## single oxygen vacancy with 2 extra H near the amorphous HfO2/amorphous SiO2 heterointerface (model 2), d_int = 1.0 Å (in a-HfO2, from interface #1)
DFT (r2SCAN) results
remark: one site in one model; a lower structure may be missing; the passivant doesn't stay bonded at the defect; a nearby site is lower; a lower state of another sort isn't counted; not checked against measurements
binding energy, positive = bound, referenced to 2 separate H interstitial atoms 5.0 Å into the amorphous HfO2, at E_F = E_V(a-HfO2): -0.49 eV